Computed values

Task: estimate the DFT-r2SCAN result for rhombohedral intermetallic TiW$_{2}$NbCo$_{8}$ (space group No. 160) (remark: doubtful).
Answer: E$_{f}$ -0.02 eV per atom

Q: What does PBE+D3 give for tetragonal AgBrClLi (space group No. 123)?
A: The E$_{f}$ is -1.16 eV per atom.

Measurements on SiC (cubic, beta, F-43m) find a formation enthalpy of -65.3 kJ/mol (298.15 K).
Task: estimate the DFT-r2SCAN result for SiC (space group P-6m2) (remark: doubtful: it includes the strain energy of another functional's geometry).
Answer: E$_{f}$ 1.12 eV per atom

Q: What does PBE+U give for orthorhombic intermetallic EuSmAl$_{2}$ (space group No. 57)?
A: The E$_{f}$ is -0.29 eV per atom.

Task: estimate the DFT (LDA) result for MoAg (space group P4/nmm).
Answer: E$_{f}$ 0.38 eV per atom

Task: estimate the DFT-PBEsol result for trigonal CN$_{2}$Nb$_{3}$ (space group No. 164).
Answer: E$_{f}$ -1.03 eV per atom

Q: What does DFT (LDA) give for Te2SiO6 (space group P21/c) (remark: doubtful)?
A: The E$_{f}$ is -1.94 eV per atom.

Q: What does PBE+D3(BJ) give for Bi7AsSe4 (space group P3m1)?
A: The E$_{f}$ is -0.16 eV per atom.